hexagonal Nb5Ta2N7 (space group P-6m2, no. 187), N-site C (C_N) (site 3 of 4), 4.76% C doping | hybrid DFT (HSE06) | computed E_LUMO − E_HOMO 0.000 eV
rhombohedral YScO3 (yttrium scandate) (space group R-3, no. 148), neutral F interstitial (F_i), 40-atom supercell | LC-ωPBE | computed E_LUMO − E_HOMO 8.486 eV | total spin moment ms of the cell 1 μ_B | maximum site-projected spin moment 0.804 μ_B
BaH2Cu3V2O10 (space group C2/m) | TPSSh (remark: not the ground state) | computed E_LUMO − E_HOMO 1.659 eV | maximum site-projected spin moment 0.719 μ_B
trigonal Ga4In2AsSb5 (space group P3m1, no. 156) | TPSSh | computed E_LUMO − E_HOMO 0.178 eV
Ruddlesden–Popper Ti2Sr3O7, Sr-site Lu (Lu_Sr) (12-fold site), 1 in every 6 substituted | DFT-PBEsol | computed E_LUMO − E_HOMO 0.000 eV
trigonal HgCdRbCsSb2 (space group P3m1, no. 156), neutral H interstitial (H_i), 24-atom supercell | hybrid DFT (HSE06) | computed E_LUMO − E_HOMO 0.000 eV
rhombohedral HgCd6S3Te4 (space group R3m, no. 160), neutral Cd vacancy (V_Cd) (site 1 of 6), 42-atom supercell | r2SCAN0 (remark: doubtful: the step to a band edge, which was taken from another method's bands, may not hold here) | computed E_LUMO − E_HOMO 0.000 eV
triclinic HgCdC4N4S4 (space group P1, no. 1), neutral C self-interstitial (C_i), 28-atom supercell | hybrid DFT (HSE06) | computed E_LUMO − E_HOMO 1.775 eV